Simulation summary

HISS gives a K atom occupying a Sr lattice site (next to 4 Rh and 4 Si) in ordered SrRhGe₀.₅Si₀.₅ in P4mm, tetragonal (on 1 of 8 sublattice sites) a density of states within about 0.4 eV of the Fermi level of 0.416 states/eV per atom.

mBEEF predicts that Pd2InF8 in C2/m has a density of states within about 0.4 eV of the Fermi level of 0.225 states/eV per atom.

r2SCAN meta-GGA gives an Ir substitutional in hexagonal close-packed Ti (on 1 of 36 sublattice sites) a density of states within about 0.4 eV of the Fermi level of 1.191 states/eV per atom.

r²SCAN+D3(BJ) gives Ti₃Se₂ (titanium selenide) in I4/mmm, tetragonal a density of states within about 0.4 eV of the Fermi level of 0.552 states/eV per atom.

HSE06 hybrid DFT predicts that a neutral Pt interstitial in Sr2Pt3Sn in R-3m (24-atom cell) has a density of states within about 0.4 eV of the Fermi level of 0.341 states/eV per atom.

r²SCAN+SOC gives a Sn atom occupying a Bi lattice site in intermetallic La₃CoBi in I4/mcm, tetragonal (on 1 of 6 sublattice sites) a density of states within about 0.4 eV of the Fermi level of 0.634 states/eV per atom.

r²SCAN+rVV10 gives an In atom occupying a Fe lattice site in fct FePt (on 1 of 16 sublattice sites) a density of states within about 0.4 eV of the Fermi level of 0.591 states/eV per atom, a spin polarisation near the Fermi level of -55.03 %, a net spin moment of the cell of 53.63 μB and a largest spin moment on one atom of 3.323 μB.

r²SCAN+rVV10 gives intermetallic CoAg₂Cu in Cm, monoclinic a density of states within about 0.4 eV of the Fermi level of 0.482 states/eV per atom, a spin polarisation near the Fermi level of -43.28 % and a largest spin moment on one atom of 2.061 μB.

mBEEF gives HfTa3Sb4 in R3 a density of states within about 0.4 eV of the Fermi level of 0.588 states/eV per atom and an energy of mixing from HfSb and TaSb in the P213 structure of 2.663 meV/atom.

r2SCAN meta-GGA predicts that an O atom occupying a B lattice site in hexagonal B₂Ta (on 1 of 16 sublattice sites) has a density of states within about 0.4 eV of the Fermi level of 0.253 states/eV per atom.

r²SCAN+SOC predicts that Ir₄Cd₃Si (iridium cadmium silicide) in Fmmm, orthorhombic has a density of states within about 0.4 eV of the Fermi level of 0.434 states/eV per atom.

r2SCAN meta-GGA predicts that HfNbV₂C₄ (hafnium niobium vanadium carbide) in R3m, rhombohedral has a density of states within about 0.4 eV of the Fermi level of 0.391 states/eV per atom.